Computed values

formula & symmetry & system & method & E_surf [J/m^2] \\
\hline
MgBeTe2 & #122 & (102) slab & r²SCAN+rVV10 & 0.48 \\